PET-MAD-S 1.6+D3(BJ) (machine-learned potential) run on Ga2TeSe [P63mc, no. 186] finished: volume = 27 Å³ per atom
DFT (r2SCAN) run on Pd7Ag [Fm-3m, no. 225], neutral He in an interstitial position (He(i)), 32 atoms per supercell finished: largest shift of a host atom = 0.234 Å
SevenNet-l3i5 (machine-learned potential) run on CoPd2Ni4(11-20) [R3m, no. 160], slab thickness = 6.4 Å finished: surface energy = 1.9 J/m²
DFT (PBEsol) run on SmFeO3 [Pnma], (100) surface, 10.6 Å film (remark: doubtful) finished: surface energy = 1.0 J/m²
DFT (PBEsol) run on ilmenite-type zinc metatitanate [R-3, no. 148], Y dopant on a Ti site (Y(Ti)), on 1 of 8 sublattice sites finished: calculated widest gap near the Fermi level = 2.949 eV, calculated gap between filled and empty levels = 0.000 eV [experiment: undoped ZnTiO3 (R-3): band gap 3.1 eV]
DFT (PBEsol) run on MnNiZnCd5 [Amm2, no. 38] finished: density of states within about 0.4 eV of the Fermi level = 0.468 states/eV per atom, spin polarisation near the Fermi level = -33.73 %, largest spin moment on one atom = 3.442 μB
mBEEF run on PdGeS2Te [C2/m] (remark: doubtful: it includes the strain energy of another functional's geometry) finished: energy of formation = -0.4 eV per atom
DFT (PBEsol) run on Ca2C3 [Pnnm, no. 58] finished: transverse speed of sound in a polycrystal = 2.341 km/s, elastic Debye temperature = 309.5 K
HSEsol run on InGa4N2As3 [R3m], (11-20) surface, 3.7 Å film (remark: doubtful: it includes the strain energy of another functional's geometry) finished: surface energy = 0.1 J/m²
DD-RSH-CAM run on CuZn2GaTe4 [I-42m] finished: calculated widest gap near the Fermi level = 2.026 eV, calculated gap between filled and empty levels = 2.026 eV
DFT (PBEsol) run on Pt7SnSb2 [I4/mmm, no. 139] finished: lowest optical phonon at the zone centre (negative if imaginary) = 50.11 cm⁻¹
r2SCAN+SOC run on Hf2Zr7 [P-62m], Ti substituting for Hf, 1 in 6 finished: substitution energy = 0.1 eV